Computed values

Compound & Space group & Method & Average Lu-site bond length (8 nearest neighbors) [Å] \\
\hline
Lu2TaNbO8 & C2 & r2SCAN meta-GGA & 2.323 \\
LuTaO4 & P2/c & DFT (PBE) & 2.434 \\